First-principles data

| formula | space group | functional | remark | result |
|---|---|---|---|---|
| OsDy$_3$Si$_3$ | C2/m, No. 12 | r²SCAN | 4f moments left out; the magnetic order is undecided | magnetic moment 0.07 μB/atom |
| Mn$_2$MoB$_4$ | Immm, No. 71 | r²SCAN | - | volume 8.5 Å³/atom |